DFT results

crystal	space group	case	theory	remark	(2+/0) CTL above the VBM [eV]	(0/1-) CTL above the VBM [eV]
Si2N2O	Cmc21	F on O's site next to a vacancy of N	PBE0	F_O–v_N(0) can rearrange into a lower defect; F_O–v_N can rearrange into a lower defect	2.54	5.03